DFT results

compound	space group	theory	computed smallest direct band-gap energy Eg,dir [eV]
K₂NiCl₆	P6₃mc, #186	HSE06	1.91